DFT results

Compound, Space group, Case, Theory, Result
M-YTaO4, C2/c, +3% uniaxial strain along [100], DFT-PBEsol, lowest zone-center optical phonon frequency (negative if imaginary) 100.2 cm^-1
In2C3N6, C2/m, -, DFT-PBEsol, ε(0) 26.9